Calculated properties

Calculations on Li2B2O4(OH)4 (P21/c) with r2SCAN+rVV10 yield a mean phonon frequency (Li) of 382 cm-1, a mean phonon frequency (H) of 1705 cm-1, a mean phonon frequency (B) of 871 cm-1 and a mean phonon frequency (O) of 515 cm-1. With r2SCAN+rVV10, we obtain for Ba₂Pt intermetallic (R3̄m, no. 166) a mean phonon frequency (Ba) of 74 cm-1 and a mean phonon frequency (Pt) of 63 cm-1.